Calculated properties

With r²SCAN+rVV10, we obtain for a single Os adatom on the Au(100) surface (remark: this method missed its lab check on metal adatoms; one such structure, met by chance) an adsorption energy referenced to the free atom, for the incorporated or reconstructed state of -5.090 eV.